First-principles data

Formula & Space group & Case & Functional & Remark & Result \\
\hline
palmierite-type Sr3V2O8 & - & biaxially strained by -3.6% in the (0001) plane & PBEsol & doubtful: two programs disagree under PBEsol & lowest q = 0 optical phonon frequency ν_opt (minus sign if imaginary) -27.10 1/cm \\
ordered Zr0.5Ti2.5O & #44 & - & PBEsol & doubtful: the cells may differ in a second way, such as a distortion that only some of them made, so their differences needn't come from the stated change & E_f -1.5 eV/atom \\
ordered Ti1.5Zr1.5Au & #155 & - & r2SCAN & - & DOS near E_F (about ±0.2 eV) 0.891 states/eV per atom \\
Ba2LuAuO6 (barium lutetium gold oxide) & #225 & - & r2SCAN & - & E_f -2.3 eV/atom \\
CsInS2 (cesium indium sulfide) & #15 & - & vdW-DF-cx & doubtful: it includes the strain energy of another functional's geometry & E_f -1.0 eV/atom \\
MgCdPbZnSe4 & #82 & ε_[110] = +1%, uniaxial & vdW-DF2 & - & theoretical minimum direct energy gap 1.772 eV \\
Cu2NiSiO4 & P2/m & +1.6% uniaxial strain along [001] & HSE06 & - & volume per atom 10 Å^3/atom \\
Ni3AgN (nickel silver nitride) & #221 & biaxially strained by -1.5% in the (001) plane & LDA & - & DOS near E_F (about ±0.2 eV) 0.991 states/eV per atom; largest atomic spin magnetic moment 0.000 μ_B; strain energy per atom 6.492 meV per atom; average in-plane stress (tensile positive) -6.773 GPa \\
ordered In0.25Ga0.75P0.5Sb0.5 & #38 & lattice fixed to that of InGa3P2As2 & r2SCAN & - & mean nearest-neighbor separation 2.396 angstrom; mean Sb-site bond distance (CN = 4) 2.551 angstrom \\
Mg2TiNbO6 (magnesium titanium niobium oxide) & #146 & - & MACE-MPA-0 (machine-learned potential) & - & elastic stiffness c44 79.61 GPa; Poisson's ratio (Voigt–Reuss–Hill average) 0.301; polycrystalline P-wave velocity 7.888 km/s; polycrystalline transverse sound velocity 4.208 km/s; Debye temperature Θ_D from the average sound velocity 629.2 K \\
α-WP2 & - & ε_[100] = -1.5%, uniaxial & LDA & - & DOS near E_F (about ±0.2 eV) 0.286 states/eV per atom \\
KAuBr2 & P63/mmc & - & HISS+SOC & - & volume per atom 45 Å^3/atom \\
ZrMo2SiC4 & #156 & biaxially strained by -0.5% in the (10-10) plane & PBEsol & without LO-TO splitting & highest optical phonon frequency at Γ 760 1/cm \\
CO2 & #205 & - & HSE06+D3 & - & lowest q = 0 optical phonon frequency ν_opt (minus sign if imaginary) 58.56 1/cm \\
CdAlSbSe & #160 & - & revM11 & - & theoretical minimum direct energy gap 5.353 eV \\
Hf3Ti3Mo2WCu3 & #44 & - & PBEsol & - & bulk modulus 165 GPa \\